## TmAuGa2 intermetallic (Cmcm), (010) surface plane
learned potential, on a structure that it relaxed and DFT didn't results
adsorption energy of CO predicted by a machine-learned interatomic potential on its own optimized structure, with no DFT optimization: -0.63 eV